First-principles data

bare Mo(110), ordered monolayer of the sulfonic acid C10H5F17O3S (R-SO3H → RSO3* + ½ H2, R = 1H,1H,2H,2H-perfluorodecyl), 3.58 molecules per nm², 1 per cell by rev-vdW-DF2 → number of gauche bonds in the tails 0 per cell, mean number of bonds to the surface 3 per molecule, mean bond length from the molecule's O to the surface's Mo 2.27 Å
bare Ta(110), ordered monolayer of the thiol C11H22S (R-SH → RS* + ½ H2, R = undec-10-enyl), 5.21 molecules per nm², 2 per cell by rev-vdW-DF2 → number of gauche bonds in the tails 0 per cell, mean number of bonds to the surface 4 per molecule, mean bond length from the molecule's S to the surface's Ta 2.63 Å
(111) face of bare platinum, ordered monolayer of the amine C12H27N (R-NH2 → RNH2*, R = dodecyl), molecular coverage 3.75 nm⁻², 1 per periodic cell by rev-vdW-DF2 → number of gauche bonds in the tails 0 per cell, mean number of bonds to the surface 1 per molecule, bond length from the molecule's N to the surface's Pt 2.15 Å
pristine TiN(100), ordered monolayer of the sulfonic acid C10H5F17O3S (R-SO3H → RSO3* + ½ H2, R = 1H,1H,2H,2H-perfluorodecyl), molecular coverage 3.74 nm⁻², 2 per periodic cell by rev-vdW-DF2 → number of gauche bonds in the tails 1 per cell, mean number of bonds to the surface 2 per molecule, mean bond length from the molecule's O to the surface's Ti 2.10 Å